First-principles data

r2SCAN+rVV10 predicts that a Cl atom (bonded to 3 Au of the surface) of the adsorbed product of the step MoCl5 → MoCl4* + Cl* on bare Au(111) surface (surface concentration Γ = 0.86 nm⁻²) (remark: the real surface's full reconstruction is left out; the product may have lower forms) has a shortest Cl–Au bond length to the surface of 2.61 Å, a largest Cl(adsorbate)–Au(surface) bond distance of 2.64 Å and a perpendicular height above the outermost heavy atom of the adsorbate-free substrate of 1.9 Å.